compound  space group  system  functional  density of states within about 0.4 eV of the Fermi level [states/eV per atom]
Ni3Au3InSn5  P3m1  neutral Au vacancy (site 2 of 3), 36-atom cell  r2SCAN  0.447